Calculated properties

| Crystal | Space group | Case | Functional | Theoretical bandgap [eV] |
|---|---|---|---|---|
| MoCl6 | P-31m | at p = 2 GPa | HSE06+D3 | 1.75 |
| spinel Al2MgSe4 | - | - | HSE | 2.60 |